Computed values

We ran DFT-PBEsol on W2MoSi6 (space group C222, no. 21) and found that its bulk modulus is 230 GPa.

We ran SevenNet-0 (machine-learned potential) on FeCoB2 (space group Amm2) and found that its bulk modulus is 276 GPa.